DFT results

the reaction SiH4* → SiH3* + H* on Si-terminated CoSi2(111) precovered with 16.1 Si per nm² (1.12 nm² cell) was studied in r2SCAN+rVV10//rev-vdW-DF2 (remark: the same calculation in rev-vdW-DF2 missed its lab check on clean surfaces' barriers), where its barrier height from the adsorbed reactant to the transition state equals 0.54 eV, its reverse activation barrier from the separately adsorbed products equals 1.68 eV and its apparent activation barrier, referenced to the gas-phase reactant equals 0.34 eV.
Within RPBE//rev-vdW-DF2, the reaction BHCl* → BH* + Cl* on Rh(211) is found to have a barrier height from the adsorbed reactant to the transition state of 0.20 eV.
Within r2SCAN+rVV10//rev-vdW-DF2, the dissociation of MoO₂Cl₂* into MoO₂Cl* and Cl* on Si-terminated hexagonal MoSi₂(101̄1) (remark: the same calculation in rev-vdW-DF2 missed its lab check) is found to have a barrier height from the adsorbed reactant to the transition state of 0.15 eV and an apparent activation barrier, referenced to the gas-phase reactant of -3.65 eV.
loss of one H atom from adsorbed CH₂CH to the surface, forming C₂H₂* and H*, on Si-terminated Mo₃Si(110) was studied in RPBE//rev-vdW-DF2, where its barrier height from the adsorbed reactant to the transition state equals 0.82 eV.